Simulation summary

At the PBE+U level, titanium oxide (TiO2) (space group #227) (+3% biaxial strain in the (001) plane, other dimensions held) shows a strain energy per atom of 23.99 meV/atom and a mean in-plane normal stress in the tension-positive convention of 4.740 GPa.

At the GFN1-xTB (tight binding) level, α-N4Si3 (-1.5% biaxial strain in the (10-10) plane) shows a strain energy per atom of 5.593 meV/atom and a mean in-plane normal stress in the tension-positive convention of -5.324 GPa.